With HSE, we obtain for LiW₁₅ in R3̄m, no. 166 (closely spaced dopants) (remark: doubtful: it includes the strain energy of another functional's geometry) a pair interaction energy E_int (negative values indicate attraction) of 0.096 eV.
With r²SCAN, we obtain for W₉Tl₂Si₁₆ in P1, no. 1 (widely separated impurity pair) (remark: doubtful) a pair interaction energy E_int (negative values indicate attraction) of -0.380 eV.
With r²SCAN, we obtain for the (010) surface of Zr2Ta3Ge4 in P21/c (13.9 Å film) a work function of 3.63 eV.
Calculations on Y₂Ge₃N₄O₃ in P4̄2₁m, no. 113 with GGA-PBEsol yield an elastic stiffness c13 of 73.58 GPa, an elastic stiffness c33 of 246.8 GPa, an elastic stiffness c44 of 58.63 GPa, a νH of 0.283, a longitudinal sound speed in the polycrystalline material of 6.590 km s⁻¹ and a polycrystalline shear wave velocity of 3.625 km s⁻¹.
Calculations on the (110) CaZrIr₂ surface in P4/mmm, no. 123 (4.5 Å thick) with GGA-PBEsol yield a work function of 3.53 eV.
Calculations on a neutral Vac_Ni center in Ir₂Ni in Pnma, no. 62 (supercell size: 24 atoms, chemical potential limit: Ir-rich) with MACE-MPA-0 (machine-learned potential) yield a defect formation energy of 1.83 eV.
With MACE-MPA-0 (machine-learned potential), we obtain for a neutral Vac_O center (3-fold site) in KH₃O₂ in P2₁/c, no. 14 (24-atom simulation cell, with respect to the elemental phases) a defect formation energy of 4.39 eV.
With WC, we obtain for a Na_Li center in layered LiRhO₂ (1 in every 13 substituted) (remark: doubtful: it includes the strain energy of another functional's geometry) a substitutional energy of 0.63 eV.